| compound | space group | system | method | remark | result |
|---|---|---|---|---|---|
| Pt5Co4Fe | Pmmm | - | r2SCAN meta-GGA | - | magnetic moment 1.3 μB per atom |
| Y6Si2SbTe3 | P-1 | neutral Sb on the Te site (site 1 of 2), 36-atom supercell, elemental reference states | r2SCAN+SOC | doubtful: it includes the strain energy of another functional's geometry | formation energy 0.6 eV |
| PtSr2H4 | I4/mmm | neutral H vacancy (12-fold site), 35-atom supercell, elemental reference states | r2SCAN+rVV10 | - | formation energy 0.5 eV |
| (11-20)-oriented SnPb4S4Te surface | R3m | 8.5 Å slab | rSCAN | doubtful: the cells may differ in a second way, such as a distortion that only some of them made, so their differences needn't come from the stated change | CBM depth below vacuum 3.3 eV |
| GaCuZnBeS4 | I-4 | - | r2SCAN meta-GGA | - | calculated bandgap energy 2.4 eV |
| AuPdLaCa | F-43m | - | DFT (PBEsol) | without LO-TO splitting | highest phonon wavenumber at q = 0 (without LO–TO splitting) 178 1/cm |
| CrFeIr6 | Pmma | - | r2SCAN meta-GGA | not the ground state | formation energy -0.2 eV per atom |
| InTl2Fr | P21/m | neutral In vacancy, simulation box of 32 atoms | SG4 | - | electronic density of states near the Fermi level (within about 0.4 eV) 0.508 states/eV per atom |
| NiPdMg2 | P4/mmm | substitutional Al impurity at the Mg site, 1 in every 16 substituted | HSE06 hybrid DFT | - | electronic density of states near the Fermi level (within about 0.4 eV) 0.274 states/eV per atom |
| (11-20)-oriented Ga2Pt4HfY surface | P-6m2 | 8.6 Å slab | r2SCAN meta-GGA | - | average nearest-neighbor distance 2.623 Å; separation of the film's two opposite outermost atomic planes 6.534 Å; minimum atomic pair distance r_min 2.543 Å |
| Pb5S3Se2 | C2/m | - | r2SCAN meta-GGA | doubtful | mh* (harmonic average over directions) 0.143 m_e |
| (100)-oriented PtCo2Rh surface | I-4m2 | 7.4 Å slab | HISS | - | electronic density of states near the Fermi level (within about 0.2 eV) 0.201 states/eV per atom; electron spin polarization in an energy window around EF -9.26 %; maximum local spin moment 2.577 μ_B |
| stannite-type SnCdCu2Te4 | - | substitutional Bi impurity at the Cd site, 1 in every 4 substituted | r2SCAN meta-GGA | - | cell length a 6.301 Å; average nearest-neighbor distance at the 4-coordinate dopant site 3.041 Å |
| eta2-AlCu | C2/m | Pd substituting for Cu (site 2 of 3), 1 in 15 | DFT-LDA | - | electronic density of states near the Fermi level (within about 0.4 eV) 0.203 states/eV per atom |
| (101)-oriented AlTi5Sb2 surface | I4/mcm | 9.2 Å slab | BEEF-vdW | doubtful: it includes the strain energy of another functional's geometry | surface energy σ 1.6 J m⁻² |
| (100)-oriented AlSc2Y2N5 surface | C2/m | 9.4 Å slab | r2SCAN meta-GGA | - | surface energy σ 3.0 J m⁻² |
| (10-10)-oriented Ni3Ti3Ge2Si surface | P-62m | 21.3 Å slab | r2SCAN meta-GGA | - | E_vac − EF 3.7 eV |
| (100)-oriented In7Ir2Ca surface | I4/mmm | 9.1 Å slab | r2SCAN+SOC | - | E_vac − EF 4.1 eV |
| (110)-oriented Fe3Ta2La surface | P4/mmm | 4.3 Å slab | r2SCAN meta-GGA | - | separation of the film's two opposite outermost atomic planes 3.178 Å |
| (001)-oriented NiScMg surface | Cmcm | 9.4 Å slab | HSE06 hybrid DFT | - | calculated bandgap energy 0.0 eV |
| Ni3Cu2Co2 | P-1 | - | EAM (force field) | - | average volume per atom 11 Å^3/atom |
| CsKLi2Cd2O4 | Cm | - | HSE06 hybrid DFT | - | θD from elastic constants 251.7 K |
| FeRb2I4 | P21 | - | r2SCAN+rVV10 | - | maximum local spin moment 3.511 μ_B |
| Pt4CaSi2 | P42/mnm | neutral interstitial Si, 28-atom supercell, elemental reference states | AM05 | doubtful: it includes the strain energy of another functional's geometry | formation energy 1.6 eV |